formula & space group & case & theory & remark & result \\
\hline
ordered Ga$_{0.5}$Al$_{0.5}$N & R3m, #160 & +1% uniaxial strain along [11-20], other dimensions held & PBEsol & - & energy relative to the unstrained cell 1.228 meV/atom; uniaxial stress, positive in tension 3.729 GPa \\
InAl4P5 & R3m & at 3 GPa & HSE06 & - & calculated smallest direct gap 2.914 eV \\
cesium thallium chloride (Cs$_4$TlCl$_5$) & I4, #79 & +2.4% uniaxial strain along [100] & LDA & - & energy relative to the unstrained cell 1.650 meV/atom; uniaxial stress, positive in tension 0.611 GPa \\
ReWS$_3$Se & P3m1, #156 & - & RPA@r²SCAN & - & formation energy -0.61 eV/atom \\
intermetallic CaAg$_2$In & P4/mmm, #123 & - & vdW-DF-cx & without LO-TO splitting & highest zone-center phonon frequency 207 cm-1 \\
ordered Mg$_2$Ge$_{0.5}$Si$_{0.5}$O$_4$ & P3m1, #156 & - & r2SCAN & - & volume 10.7 Å³/atom \\
intermetallic SrZn$_2$Al$_2$ & I4/mmm, #139 & on the lattice of LaZn2Al2 & WC & - & density of states within about 0.2 eV of the Fermi level 0.351 states/eV per atom \\
intermetallic La$_2$LuZr$_3$Ga$_4$ & C222, #21 & - & r2SCAN & - & longitudinal speed of sound in a polycrystal 4.240 km/s; transverse speed of sound in a polycrystal 2.313 km/s; elastic Debye temperature 265.1 K \\